Simulation summary

Crystal & Symmetry & Theory & Result \\
\hline
Ca$_{6}$Co$_{3}$FeO$_{12}$ & C2 & r²SCAN+U & splitting between the top valence band and the next same-spin band 0.04 eV \\
Ba$_{2}$FeInO$_{6}$ & Fm-3m & r²SCAN+U & heat of formation -2.2 eV/atom \\
C$_{13}$H$_{19}$N$_{3}$S$_{2}$ & P-1 & r²SCAN+rVV10 shifted to the HSE06 gap & refractive index n (λ → ∞) 1.96; high-frequency dielectric constant 3.84; refractive index at 589 nm 2.23; Δn (long-wavelength limit) 0.812; optical anisotropy Δn (589 nm) 1.375; direct absorption onset at α = 1 μm⁻¹ 2.72 eV \\
Nb$_{4}$Ru$_{4}$Ir$_{5}$ & I4/m & r2SCAN meta-GGA & average Bader volume of Nb 12.2 Å3; average Bader volume of Ru 15.1 Å3; average Bader volume of Ir 17.3 Å3 \\
CsTmS$_{2}$ & P6$_{3}$/mmc & r²SCAN+rVV10 & average Bader volume of Cs 34.0 Å3; average Bader volume of Tm 14.6 Å3; average Bader volume of S 30.9 Å3 \\
K$_{2}$TlNpCl$_{6}$ & P2$_{1}$/c & r²SCAN+U & average Bader volume of K 22.7 Å3; average Bader volume of Tl 32.8 Å3; average Bader volume of Np 21.1 Å3; average Bader volume of Cl 37.2 Å3 \\
W$_{3}$O$_{8}$ & Pbam & r²SCAN+U & fractional change in magnetic moment per fractional change in volume 1.34; bulk modulus 183 GPa \\
LiScPaS$_{4}$ & Imma & r2SCAN meta-GGA & Pa local moment 0.90 μ_B \\
RbK3Cu2P2 & Pm & r²SCAN+rVV10 & distance to the convex hull 3 meV per atom; cohesive energy 2.79 eV/atom; D$_{calc}$ 3.10 g/cm³ \\
RbZnScCl$_{6}$ & P-31c & r²SCAN+rVV10 & electron effective mass m* 4.30 m0 \\
Na$_{2}$BaAu$_{4}$ & I4/mmm & r2SCAN meta-GGA & heat of formation -0.5 eV/atom \\
BaGa5 & P6/mmm & r2SCAN meta-GGA & bulk elastic modulus 45 GPa \\
Y$_{3}$Ni$_{2}$Ge$_{3}$ & Cmcm & r2SCAN meta-GGA & interband ε$_{2}$ averaged over 800–2500 nm 26 \\
C$_{14}$H$_{14}$O$_{3}$S & P-1 & r²SCAN+rVV10 & C 2p PDOS per atom integrated over occupied states 2.8; normalized first moment of the occupied C 2p projected density of states about the VBM -4.62 eV; H 1s PDOS per atom integrated over occupied states 0.7; normalized first moment of the occupied H 1s projected density of states about the VBM -5.27 eV; O 2p PDOS per atom integrated over occupied states 4.7; normalized first moment of the occupied O 2p projected density of states about the VBM -3.43 eV \\
HfAuAl & P-62m & r2SCAN meta-GGA & Hf 5d PDOS per atom integrated over occupied states 3.0; barycentre of the filled part of the Hf 5d band referenced to the Fermi energy -2.92 eV; Au 5d PDOS per atom integrated over occupied states 9.4; barycentre of the filled part of the Au 5d band referenced to the Fermi energy -6.41 eV; Al 3p PDOS per atom integrated over occupied states 2.6; barycentre of the filled part of the Al 3p band referenced to the Fermi energy -3.95 eV \\
Mg2Cr3O8 & P-1 & r²SCAN+U shifted to the HSE06 gap & 589 nm refractive index along an indicatrix axis inclined at 55° to b 2.35; index of refraction at 589 nm along a principal axis tilted 36° from a 2.62; 589 nm refractive index along an indicatrix axis inclined at 36° to b 3.61 \\
KCo2ScCl8 & C2/m & r²SCAN+U+rVV10 & m$_{e}$*[010] 18 m0; effective mass of electrons at an angle of 13° to the crystallographic a axis 21 m0; electron effective mass m$_{e}$* at 13° from the (001) normal 47 m0 \\
Li$_{7}$AsN$_{4}$ & P4$_{2}$/nmc & HSE06 hybrid DFT & calculated electronic band gap 4.1 eV \\
Na2Cu2Si4O11·2H2O & P-1 & r²SCAN shifted to the HSE06 gap & direct absorption onset at α = 1 μm⁻¹ 4.51 eV; calculated absorption onset relative to the band gap 0.01 eV; direct absorption onset at α = 10 μm⁻¹ 4.53 eV; α$_{dir}$(589 nm) 0.00 per μm; maximum theoretical PV efficiency for a 0.5-micrometer-thick absorber (direct absorption only) 0.0 % \\
CoVTe4 & Pmn21 & r²SCAN+rVV10 & calculated electronic band gap 0.0 eV \\
Ba$_{2}$SrTe$_{3}$ & Immm & r²SCAN+rVV10 & closest Sr–Te contact distance 3.37 Å; closest Ba–Te contact distance 3.46 Å \\
Y$_{3}$AlO$_{6}$ & Cmc2$_{1}$ & r2SCAN meta-GGA & Y 4d PDOS per atom integrated over occupied states 1.2; normalized first moment of the occupied Y 4d projected density of states about the VBM -2.35 eV; Al 3p PDOS per atom integrated over occupied states 0.7; normalized first moment of the occupied Al 3p projected density of states about the VBM -3.03 eV; O 2p PDOS per atom integrated over occupied states 5.0; normalized first moment of the occupied O 2p projected density of states about the VBM -1.84 eV \\
Rh3Pt5 & I-4m2 & r2SCAN meta-GGA & bulk elastic modulus 236 GPa \\
Tl3Ca2USe6 & C2/m & r²SCAN+rVV10 & volume 29 Å3/atom \\
ScNi$_{2}$ & Fd-3m & r2SCAN meta-GGA & optical absorption per unit volume of a small spherical particle in water between 400 and 700 nm 17 μm²/μm³; optical absorption per unit volume of a small spherical particle in water between 700 and 1350 nm 3.3 μm²/μm³ \\
C$_{15}$H$_{7}$BBr$_{4}$F$_{2}$N$_{2}$ & C2/c & r²SCAN + spin-orbit coupling & energy separation of the spin-split valence bands 0.00 meV; spin-splitting parameter α of the valence band 0.00 eV Å; conduction-band spin splitting Δ$_{c}$ 0.00 meV; CB spin-splitting coefficient α 0.00 eV Å \\
Sr$_{2}$IrCuGa$_{4}$ & Amm2 & r2SCAN meta-GGA & spectral width of the hyperbolic regime 0.00 eV; interband ε$_{2}$ averaged over 800–2500 nm 38 \\
Fr$_{2}$VS$_{2}$ & Ibam & r²SCAN+rVV10 & calculated electronic band gap 0.6 eV \\
Ba$_{3}$Sr$_{4}$In & P4/mmm & r2SCAN meta-GGA & average Bader volume of Ba 55.7 Å3; average Bader volume of Sr 51.3 Å3; average Bader volume of In 60.1 Å3 \\
Mg$_{6}$Pd$_{2}$Zn & P-3m1 & r2SCAN meta-GGA & average Mg Bader charge 1.45 e; average Pd Bader charge -3.58 e; average Zn Bader charge -1.55 e \\
ScCu9Sn2 & R-3m & r2SCAN meta-GGA & volume 14 Å3/atom \\
LiPbLuSe3 & C2/m & r2SCAN meta-GGA & closest Li–Se contact distance 2.63 Å; closest Lu–Se contact distance 2.79 Å; closest Pb–Se contact distance 3.04 Å \\